## surface-hydroxylated m-HfO2(-111) (2.3 OH_t and 2.3 OH_br per nm²), surface Hf atom (bonded to 6 O, and to N of the adsorbate; 1.5 Å below the adsorbate-free surface's top heavy atom) beside the adsorbed product of the step O-H* + SiH2(NEt2)2 → O-SiH2(NEt2)* + HNEt2, θ = 0.76 nm⁻²
HSE06 ΔSCF on r2SCAN+rVV10 geometries results
remark: its lab check passed, but had no case like this; the product may have lower forms; less sure for a transition metal in a compound
core-level Hf 4f7/2 binding-energy shift (relative to the substrate's own line): 0.23 eV